First-principles data

With r2SCAN+rVV10, we obtain for Al3B5Sb8 (P3m1) (remark: doubtful: it includes the strain energy of another functional's geometry) a formation energy per atom of 0.43 eV atom⁻¹. With PBEsol, we obtain for ScGa2Al2N5 (P-1) (remark: doubtful: it includes the strain energy of another functional's geometry) a formation energy per atom of -0.98 eV atom⁻¹.